Calculated properties

At the r²SCAN level, the yttrium niobium carbide YNb3C3 in P-31m shows a density ρ of 6.95 g/cm3, an E_hull (compound itself excluded from the hull) of 64 meV per atom, a cohesive energy per atom of 7.18 eV/atom and a N(EF) of 0.28 per eV per atom.
At the r²SCAN level, the strontium lutetium oxide Sr2Lu2O5 in P2_1/m shows a calculated bandgap of 3.42 eV.
According to r²SCAN, Mn2MgLi5N3S in Pc has an average volume per atom of 11.6 Å3/atom.
At the r²SCAN level, the titanium molybdenum nitride Ti2MoN4 in C2/m shows a total magnetic moment per atom of 0.00 μB per atom.